Computed values

Formula; Space group; Functional; Colour CIELAB (L*); Colour CIELAB (a*); Colour CIELAB (b*); Colour CIELAB (C*)
CePtAl; Pnma; r2SCAN; 77; 1; 3; 3
PrRuSn; Pnma; r2SCAN; 74; -1; -2; 2
Y2Sc3; R-3m; r2SCAN; 75; 2; 4; 4
Mg6PdIn2; P-62m; r2SCAN; 91; 2; 0.00; 2
Cu3Al; Pm-3n; r2SCAN; 85; -7; 0.00; 7
CaPd2As2; P4/nmm; r2SCAN; 80; 0.00; 31; 31
Pt6Ga8Al; R-3; r2SCAN; 74; 0.00; -4; 4
Sr2Ir3ZnGe4; P-4m2; r2SCAN; 77; 3; 4; 4
LuNi2Si2; I4/mmm; r2SCAN; 72; 6; 7; 9
LaPdAgGe2; I-4m2; r2SCAN; 73; -1; 2; 3
La2MgZn3In4; P-4m2; r2SCAN; 79; 1; -1; 2
Eu5In2Sb6; Pbam; r2SCAN+rVV10; 69; -1; -5; 5